wurtzite GaN:Sc with 25% cation substitution and Sc columns running along the c axis (unstressed, Ga$_{36}$Sc$_{12}$N$_{48}$ simulation cell, collective (uniform) polarization switching through a layered hexagonal intermediate structure) was studied in r2SCAN+rVV10 (remark: this method missed its lab check; real films switch at far lower fields), where its intrinsic E$_{c}$ from the steepest slope of the path (forward) equals 29.0 MV/cm and its theoretical intrinsic coercivity from the steepest slope of the polarization-reversal path, backward equals 29.1 MV/cm.